Calculated properties

| formula | symmetry | theory | remark | result |
|---|---|---|---|---|
| intermetallic Fe₂Co₃ | I4/mmm | the RPA on formation and cohesion (on r2SCAN's orbitals) | from ferromagnetic hcp Co | RPA formation energy -0.09 eV atom⁻¹ |
| iron gallium fluoride FeGa₂F₉ | P3̄m1 | r2SCAN+rVV10 | - | theoretical band gap 2.9 eV |